Calculated properties

Crystal, Case, Functional, Remark, ΔE_B(In 3d5/2) relative to the substrate line [eV]
bare a-InGaZnO4 surface, "surface In atom (bonded to 4 O, and to O of the adsorbate; 1.2 Å below the adsorbate-free surface's top heavy atom) beside reacted hexafluoroacetylacetone (enol) (split into C5HF6O2 (on In and Zn) and H (on O)), adsorption density 0.86 nm⁻²", HSE06 ΔSCF on r2SCAN+rVV10 geometries, "its lab check passed, but had no case like this; one small patch, and a learned potential made the glass; other products may be lower", 0.58